Simulation summary

r2SCAN predicts that Ga2AlP3 [P3m1] has a hole eff. mass (directional harmonic avg.) of 0.326 m₀. LDA gives L11 PtCu [R-3m] (-0.5% biaxial strain in the (0001) plane) (remark: doubtful) an electronic density of states near the Fermi level (within about 0.2 eV) of 0.398 states/eV per atom. PBE+D3(BJ) predicts that LiC [Immm] (uniaxial [001] strain of +1.5%) has an elastic strain energy of 0.634 meV atom⁻¹ and a uniaxial stress σ (positive in tension) of 1.270 GPa. PBE gives příbramite (CuSbSe2) [Pnma] a unit-cell parameter a of 6.465 Å, a b-axis length of 4.048 Å, a cell parameter along the c axis of 15.02 Å, a ρ of 5.799 g/cm3, a mean nearest-neighbour (NN) spacing of 2.478 Å and a minimum distance from Se to its nearest neighbors of 2.416 Å. r2SCAN predicts that RuNiSi4 [R-3m] (remark: doubtful: it includes the strain energy of another functional's geometry) has an E_form of -0.33 eV atom⁻¹. PBE predicts that an isolated sheet of ScBCO has a softest optical mode frequency at q = 0 (negative if unstable) of -125.5 1/cm. optB88-vdW predicts that HfTaNbC3 [P-3m1] (P-3m1 chemical order, 33% hetero-pairs) (remark: doubtful: it includes the strain energy of another functional's geometry) has an E_form of -0.81 eV atom⁻¹. PBEsol gives LaNi2Ge2 [I4/mmm] (uniaxial [001] strain of +1%) (remark: without LO-TO splitting) a highest phonon wavenumber at q = 0 (without LO–TO splitting) of 244 1/cm.